Calculated properties

compound, system, functional, remark, thermodynamic charge-state transition energy (0/-1) measured from the valence band top of 4H-SiC [eV]
O vacancy near the SiO2 interface on the polar faces of 4H-SiC (model 3), "0.8 Å into the amorphous SiO2 from interface 1, the Si face, (0001), of 4H-SiC against SiO2, at a site bonded to 2 Si", HISS, one site in one model; one charge is only metastable; the carrier is trapped on other atoms nearby; the same calculation in HSE06 missed its lab check, 3.98